{"compound": "Ruddlesden–Popper (RP) compound Ca2ZrO4", "system": "stress-free, space group Pbca, the ideal Ruddlesden-Popper cell's axes a ≤ b, single domain at 0 K and fixed strain", "method": "r2SCAN+rVV10 with its own Born charges and ε∞", "static dielectric tensor component εaa": 22.0, "static relative permittivity along the b axis": 22.0, "static dielectric constant along c": 14.5}
{"compound": "r-GeO2 (rutile phase)", "system": "stress-free, space group P42/mnm, the ideal rutile cell's axes a ≤ b, single domain at 0 K and fixed strain", "method": "r2SCAN+rVV10 with its own Born charges and ε∞", "remark": "this method missed its lab check", "static dielectric tensor component εaa": 13.6, "static relative permittivity along the b axis": 13.6, "static dielectric constant along c": 10.2}
{"compound": "rock-salt ZnO", "system": "stress-free, space group Fm-3m, pseudocubic axes a ≤ b ≤ c, single domain at 0 K and fixed strain", "method": "DFT-LDA", "remark": "this method missed its lab check", "static dielectric tensor component εaa": 24.1, "static relative permittivity along the b axis": 24.1, "static dielectric constant along c": 24.1}
{"compound": "CaSnO3 perovskite", "system": "Pnma cell relaxed at zero pressure then held fixed, pseudocubic frame with a ≤ b ≤ c, single-domain state at 0 K", "method": "DFT (PBEsol)", "static dielectric tensor component εaa": 25.3, "static relative permittivity along the b axis": 15.2, "static dielectric constant along c": 15.2}
{"compound": "SrZrO3 perovskite", "system": "Pnma cell relaxed at zero pressure then held fixed, pseudocubic frame with a ≤ b ≤ c, single-domain state at 0 K", "method": "r2SCAN+rVV10 with its own Born charges and ε∞", "static dielectric tensor component εaa": 34.6, "static relative permittivity along the b axis": 32.5, "static dielectric constant along c": 32.5}
{"compound": "rutile TiO2 with 1 Al for Ti and 1 Ta for Ti in 8 formula units", "system": "lowest arrangement found, (101) film clamped to the lattice of MoO2, space group P1, the ideal rutile cell's axes, single domain at 0 K and fixed strain", "method": "r2SCAN+rVV10 with its own Born charges and ε∞", "remark": "this method missed its lab check; a very soft mode makes the permittivity uncertain normal to the film; for one orientation of the dopants; the cell is polar, so this may be a frozen ferroelectric's response; undoped rutile TiO2 comes out much too soft", "static dielectric tensor component εaa": 150, "static relative permittivity along the b axis": 197, "static dielectric constant along c": 90.4}
{"compound": "Ruddlesden–Popper (RP) compound Sr2HfO4", "system": "stress-free, space group P42/ncm, the ideal Ruddlesden-Popper cell's axes a ≤ b, single domain at 0 K and fixed strain", "method": "r2SCAN+rVV10 with PBEsol's Born charges and ε∞", "static dielectric tensor component εaa": 22.3, "static relative permittivity along the b axis": 22.3, "static dielectric constant along c": 14.0}
{"compound": "NdLuO3 perovskite", "system": "Pnma cell relaxed at zero pressure then held fixed, pseudocubic frame with a ≤ b ≤ c, single-domain state at 0 K", "method": "DFT-LDA", "static dielectric tensor component εaa": 22.0, "static relative permittivity along the b axis": 22.0, "static dielectric constant along c": 26.8}